Q: What does r²SCAN with half a core hole give for an O atom (neighbours Zn at 1.90 Å (which has 4 O), Zn at 1.94 Å (3 O), Zn at 2.01 Å (4 O), Zn at 2.06 Å (3 O); 2.82 Å from the defect) at an O vacancy (charge 0; the missing O was bonded to 4 Zn; nearest metals Zn at 1.5 Å, Zn at 1.7 Å, Zn at 2.0 Å, Zn at 2.1 Å and Zn at 2.8 Å) in amorphous GaZnO_x (Ga/Zn = 1/5) (1 eV smearing, energy calibration from the experimental ZnO peak position) (remark: not checked against measurements; a learned potential made the glass)?
A: The peak cross-section of the O K-edge absorption (1st of 3 peaks) is 1.14 Mb, the peak cross-section of the O K-edge absorption (2nd of 3 peaks) is 0.51 Mb and the peak cross-section of the O K-edge absorption (3rd of 3 peaks) is 0.49 Mb.

Task: estimate the r²SCAN with half a core hole result for an O atom (neighbours Ga at 1.78 Å (which has 4 O), In at 1.98 Å (4 O); 3.89 Å from the defect) at an O vacancy (charge +2; the missing O was bonded to 3 In and 1 Zn; nearest metals In at 2.2 Å, In at 2.4 Å, In at 2.8 Å, In at 3.3 Å and Zn at 3.5 Å) in amorphous InGaZnO₄ with a low mass density of 5.53 g cm⁻³ (1 eV smearing, energy calibration from the experimental ZnO peak position) (remark: not checked against measurements; a learned potential made the glass; includes a lasting rearrangement of the glass).
Answer: peak cross-section of the O K-edge absorption (1st of 2 peaks) 1.10 Mb and peak cross-section of the O K-edge absorption (2nd of 2 peaks) 0.54 Mb

Task: estimate the LAK with a full core hole on r²SCAN geometries result for an O atom (neighbours Ga at 1.83 Å (which has 4 O), Ga at 1.86 Å (4 O), In at 2.15 Å (6 O)) in amorphous In-Ga oxide (In:Ga = 1:5) (defect-free, quenched sample 6, 1 eV broadening, energy scale calibrated to ZnO's measured peak) (remark: not checked against measurements; a learned potential made the glass).
Answer: peak cross-section of the O K-edge absorption (1st of 4 peaks) 1.30 Mb, peak cross-section of the O K-edge absorption (2nd of 4 peaks) 0.83 Mb, peak cross-section of the O K-edge absorption (3rd of 4 peaks) 0.61 Mb and peak cross-section of the O K-edge absorption (4th of 4 peaks) 0.43 Mb

Task: estimate the r²SCAN with half a core hole result for an O atom (neighbours Ga at 1.82 Å (which has 4 O), Ga at 1.85 Å (5 O), In at 2.22 Å (6 O)) in amorphous 2:3:1 indium-gallium-zinc oxide (quenched structure 3, no defects, broadening of 1 eV, energy axis shifted so the ZnO peak matches experiment) (remark: not checked against measurements; a learned potential made the glass).
Answer: peak cross-section of the O K-edge absorption (the only peak) 1.16 Mb

Task: estimate the r²SCAN with a full core hole result for an O atom (neighbours Ga at 1.81 Å (which has 4 O), Zn at 1.91 Å (4 O), Zn at 1.96 Å (4 O); 2.28 Å from the defect) at an O vacancy (charge +2; the missing O was bonded to 2 Ga and 1 Zn; nearest metals Ga at 2.0 Å, Ga at 2.1 Å, Zn at 2.1 Å, Ga at 2.2 Å and Ga at 3.2 Å) in amorphous GaZnO_x (Ga/Zn = 1/1) (1 eV smearing, energy calibration from the experimental ZnO peak position) (remark: not checked against measurements; a learned potential made the glass; includes a lasting rearrangement of the glass).
Answer: peak cross-section of the O K-edge absorption (1st of 2 peaks) 1.10 Mb and peak cross-section of the O K-edge absorption (2nd of 2 peaks) 0.46 Mb

Q: What does r²SCAN with half a core hole give for an O atom (neighbours Ga at 1.82 Å (which has 4 O), Ga at 1.87 Å (5 O), Ga at 1.92 Å (4 O)) in amorphous GaZnO_x (Ga/Zn = 2/1) (quenched structure 3, no defects, broadening of 1 eV, energy axis shifted so the ZnO peak matches experiment) (remark: not checked against measurements; a learned potential made the glass)?
A: The peak cross-section of the O K-edge absorption (1st of 2 peaks) is 0.86 Mb and the peak cross-section of the O K-edge absorption (2nd of 2 peaks) is 1.46 Mb.

Q: What does r²SCAN with a full core hole give for an O atom (neighbours Ga at 1.92 Å (which has 4 O), In at 2.15 Å (5 O), Ga at 2.18 Å (5 O), In at 2.19 Å (5 O); 2.5 Å from the defect) at an O vacancy (charge +2; the missing O was bonded to 1 In and 2 Ga; nearest metals In at 2.2 Å, Ga at 2.7 Å, Ga at 2.8 Å, In at 3.3 Å and Ga at 3.5 Å) in amorphous 1:4:1 indium-gallium-zinc oxide (1 eV smearing, energy calibration from the experimental ZnO peak position) (remark: not checked against measurements; a learned potential made the glass)?
A: The peak cross-section of the O K-edge absorption (1st of 4 peaks) is 0.82 Mb, the peak cross-section of the O K-edge absorption (2nd of 4 peaks) is 0.89 Mb, the peak cross-section of the O K-edge absorption (3rd of 4 peaks) is 0.81 Mb and the peak cross-section of the O K-edge absorption (4th of 4 peaks) is 0.42 Mb.

Task: estimate the LAK with a full core hole on r²SCAN geometries result for an O atom (neighbours Ga at 1.85 Å (which has 4 O), Ga at 1.92 Å (4 O), Ga at 1.99 Å (4 O); 2.22 Å from the defect) at an O vacancy (charge +2; the missing O was bonded to 4 Ga; nearest metals Ga at 1.9 Å, Ga at 2.1 Å, Ga at 2.2 Å, Ga at 2.4 Å and Ga at 3.6 Å) in amorphous GaZnO_x (Ga/Zn = 5/1) (1 eV smearing, energy calibration from the experimental ZnO peak position) (remark: not checked against measurements; a learned potential made the glass).
Answer: peak cross-section of the O K-edge absorption (1st of 2 peaks) 1.38 Mb and peak cross-section of the O K-edge absorption (2nd of 2 peaks) 0.80 Mb